Calculated properties

[CAM-B3LYP] Br6 Cd1 Cr1 K1 (P312): largest local magnetic moment (spin contribution) = 2.989 Bohr magnetons
[LAK] La1 Pb2 Pt2 (P4/nmm) (remark: doubtful: it includes the strain energy of another functional's geometry): enthalpy of formation = -0.54 eV atom⁻¹
[DFT (PBEsol)] Ni2In (C2/m): enthalpy of formation = -0.02 eV atom⁻¹
[LAK] Ba1 Hf4 O12 Sr3 (Amm2) (remark: doubtful: it includes the strain energy of another functional's geometry): enthalpy of formation = -3.76 eV atom⁻¹
[DFT-LDA] Cu2 O3 Sr1 (Pmmn), -3% axial strain in the [001] direction: DOS near EF (about ±0.4 eV) = 0.307 states/eV per atom
[SevenNet-0 (machine-learned potential)] Cu1 Pt2 Zr1 (I4/mmm): lowest zone-centre optic mode frequency (negative when imaginary) = 85.55 cm^-1
[DFT (r2SCAN)] P1 Pd3 Pt1 (C2/m), ε_biax = +1% in the (001) plane: longest Pt–neighbour distance in the first coordination sphere = 2.400 Å, lattice strain Δd/d0 of the (001) planes = -0.824 %
[DFT (PBEsol)] Al3 Cu4 Ni2 Pt1 (P3m1), under an applied pressure of 4 GPa: DOS near EF (about ±0.2 eV) = 0.396 states/eV per atom
[DFT (PBEsol)] In3Ga3NP4As (P1): calculated Eg (direct) = 0.282 eV
[rev-vdW-DF2] Mo3 Se5 Te3 Ti1 (Cm), ε_biax = +2.25% in the (100) plane: atomic volume = 23.3 Å^3/atom
[hybrid DFT (HSE06)] Ba1 O12 Sr3 Zr4 (Amm2): calculated Eg (direct) = 4.976 eV
[r²SCAN+rVV10] In2 Pd4 Sb2 Ti3 Zr1 (C2) (remark: doubtful: it includes the strain energy of another functional's geometry): enthalpy of formation = -0.65 eV atom⁻¹